Computed values

DLPNO-CCSD(T)/CBS//B3LYP-D4 plus ωB97M-V/SMD solvation predicts that the reaction of Hf(OH)₃(OHf(OH)₃) with NH₃ in water to yield Hf(OH)₃(NH₂) and Hf(OH)₄ (undissociated species, c = 1 mol/L, pure H2O as implicit solvent only) (remark: checked against only a few measurements) has a ΔG at 25 °C of 77.0 kJ mol⁻¹.
ωB97M-V/SMD//B3LYP-D4 gives the aqueous reaction SiHF2(GeH3) + H2O2 → SiHF2(OGeH3) + H2O (undissociated molecules at 1 mol/L in pure water, no explicit solvent) (remark: checked against only a few measurements) a ΔG at 25 °C of -479.9 kJ mol⁻¹ and an electronic reaction energy of -496.6 kJ mol⁻¹.
r2SCAN-D4/SMD//B3LYP-D4 gives the solution-phase reaction H₂O₂ + Ge(OH)(GeH₃)₃ → H₂O + Ge(OH)(GeH₃)₂(OGeH₃) (solvent: water) (undissociated species, c = 1 mol/L, pure H2O as implicit solvent only) (remark: checked against only a few measurements) a ΔG at 25 °C of -357.1 kJ mol⁻¹.
DLPNO-CCSD(T)/CBS//B3LYP-D4 plus ωB97M-V/SMD solvation gives the aqueous reaction H2O + Ti(NH2)3(NHTi(NH2)3) → Ti(NH2)4 + Ti(OH)(NH2)3 (undissociated molecules at 1 mol/L in pure water, no explicit solvent) (remark: checked against only a few measurements) a ΔG at 25 °C of -78.3 kJ mol⁻¹.